First-principles data

- MgTaN2 in P63/mmc: r²SCAN (remark: the magnetic order is undecided) total magnetic moment per atom 0.18 μB per atom
- triclinic Cr4O5F2 in P-1, triclinic: r2SCAN+U+rVV10 formation enthalpy -2.48 eV atom⁻¹
- cubic KBaBiZrO6 in F-43m, cubic: PBEsol total magnetic moment per atom 0.00 μB per atom
- hexagonal Y5Ge3 in P6_3/mcm, hexagonal: r2SCAN+rVV10 total magnetic moment per atom 0.00 μB per atom
- monoclinic Zn2Be5O7 in C2, monoclinic: r²SCAN total magnetic moment per atom 0.00 μB per atom
- orthorhombic Zn6In2AlAs3Se6 in Imm2, orthorhombic: r²SCAN formation enthalpy -0.69 eV atom⁻¹
- NiZr7Te14 in P3: r²SCAN shear elastic modulus 15 GPa, Young's modulus (Y) 37 GPa
- (107)-oriented tetragonal Ta4PtZn2 surface in I4/mmm, tetragonal: r²SCAN γ_surf 2.21 J/m²
- rhombohedral CsLa8Au2Ge2As5Te2 in R-3m, rhombohedral: r2SCAN+rVV10 calculated band-gap energy 0.00 eV
- (010)-oriented orthorhombic La2Si3 surface in Cmcm, orthorhombic: r²SCAN (remark: on (010), with the saddle 0.05 eV below the gas) r2SCAN E_act for surface dissociation of N2 (gas-phase initial state) 0.00 eV
- Ti3Cu2ZnGa6 in P4/mmm, (113) surface, slab: large: RPBE energy of adsorption of OH (GGA-RPBE) -1.08 eV
- Gd5Rh11 in P3m1: r²SCAN bulk elastic modulus 158 GPa